DFT results

According to DFT-r2SCAN, a vacancy–Cd defect pair (Vac_P–Cd_Ga) in zinc blende GaP (q = 0) (remark: such values missed their lab check, which had only other elements; one k-point can split like atoms by about 0.3 eV) has an initial-state Ga 2p binding-energy shift from the perfect crystal (mean over 2 atoms 4.2 Å from the defect's centre) of -0.23 eV, an initial-state P 2p binding-energy shift from the perfect crystal (mean over 2 atoms 4.4 Å from the defect's centre) of 0.16 eV and an initial-state P 2p binding-energy shift from the perfect crystal (one atom 4.5 Å from the defect's centre) of 0.20 eV.